Simulation summary

Formula, Symmetry, System, Theory, Remark, Result, experiment
La2AgC3O9F, "P-6m2, hexagonal", -, r2SCAN+D3(BJ), -, lowest ω_opt(Γ) (< 0 if imaginary) 68.13 1/cm; direction-averaged optical dielectric constant 3.262; polarization-averaged long-wavelength refractive index 1.806; extraordinary minus ordinary refractive index -0.190, -
rock-salt GaN, Fm-3m, "+2% uniaxial strain along [001], other dimensions held", sX-LDA, -, calculated energy gap 1.40 eV, unstrained GaN (P63mc): band gap 3.44 eV (direct)
Bi3CdN, "Pm-3m, cubic", -, optB88-vdW, -, formation energy per atom 0.51 eV per atom, -
chalcopyrite ZnSnAs2, I-42d, -1% biaxial strain in the (001) plane, r²SCAN, -, calculated energy gap 0.34 eV, "unstrained ZnSnAs2 (chalcopyrite, I-42d): band gap 0.73 eV (at Γ)"
SnCu2AgAu2, "P-4m2, tetragonal", -, HSE, -, calculated energy gap 0.00 eV, -
Au2Sr3BaO4I2, "Cm, monoclinic", -, MACE-MPA-0 (machine-learned potential), -, atomic volume 26.6 Å³/atom, -
alpha-tin(II) sulfide, "Pnma, orthorhombic", -, PBEsol on HSE06 bands + spin-orbit coupling, -, isotropic average of the electron mobility at T = 300 K 210.7 cm²/Vs; average electron mobility in the strained plane at 300 K 206.6 cm²/Vs; mobility of electrons along the normal to the strained plane at T = 300 K 218.9 cm²/Vs; ⟨μ_h⟩ in the strained plane (300 K) 29.31 cm²/Vs, "electron mobility 8.3 cm²/(V s) (polycrystal, n-type, grain-boundary scattering present), hole mobility 90 cm²/(V s) (single crystal, 1e+18 carriers per cm³, 300 K, p-type)"
In2Al3P5, I-4m2, -, HSE, -, calculated energy gap 2.28 eV, -
Cd6TeSe5, "P31m, trigonal", -, GGA-PBEsol, -, direction-averaged lattice contribution to the thermal conductivity at 300 K 4.658 W m⁻¹ K⁻¹; lattice contribution to the thermal conductivity normal to the c axis at 300 K 4.536 W m⁻¹ K⁻¹; c-axis lattice thermal conductivity at 300 K 4.903 W m⁻¹ K⁻¹; directionally averaged lattice thermal conductivity at 300 K without isotope scattering 4.713 W m⁻¹ K⁻¹, -
GaIn4P2Sb3, "R3m, rhombohedral", -, BEEF-vdW, -, atomic volume 31.6 Å³/atom, -
TiV2Mn3, P4/mmm, -, r²SCAN, doubtful, lattice parameter along the a axis 2.969 angstrom; unit cell dimension c 9.023 angstrom; ρ 6.568 g/cm3; mean nearest-neighbour distance 2.557 angstrom; average bond length from Ti to its 14 closest atoms 2.785 angstrom, -
MgCdO2, Pmmn, -, r²SCAN, -, harmonic mean of the directional hole effective masses 1.286 m_e, -
NbTl2FrSe2S2, "Fmm2, orthorhombic", -, r²SCAN, -, direction-averaged optical dielectric constant 5.656; polarization-averaged long-wavelength refractive index 2.378, -
SrMg2Bi2, I4/mmm, +2% biaxial strain in the (001) plane, mBJ, -, calculated minimum direct energy gap 0.436 eV, -
AgPtTi, "P4/nmm, tetragonal", -, r²SCAN, -, ρ 11.93 g/cm3; mean nearest-neighbour distance 2.681 angstrom; lattice parameter along the a axis 3.372 angstrom; unit cell dimension c 8.595 angstrom; average Ag-site bond length (14 nearest neighbors) 3.000 angstrom, -
Nb2H, "C2/m, monoclinic", -, PET-OMAD-S (machine-learned potential), -, formation energy per atom -0.18 eV per atom, -